RPBE gives Mg diffusion along the fcc Al Σ3[1-10](111) STGB (remark: the same calculation in r2SCAN missed its lab check) an E_seg relative to the most stable bulk Al site (negative = bound) of -0.03 eV.